Al at the Σ13 (320)[001] symmetric tilt grain boundary in fcc Cu, substituting on the most compressed Cu site, one solute atom per 0.69 nm² / r²SCAN (remark: this method missed its lab check) / segregation energy from a substitutional site in bulk Cu (negative if bound): 0.11 eV